{"compound": "clean Mo(110) surface", "system": "reaction OctPO3H2 → C8H18O3P* + H* (by O-H scission; OctPO3H2 = octylphosphonic acid), 1.54 nm² surface unit cell", "method": "r2SCAN+rVV10", "remark": "crowded by its periodic images", "transition-state Bader charge of the reacting Mo atom [e]": 0.16, "transition-state Bader charge of the reacting H atom [e]": 0.20}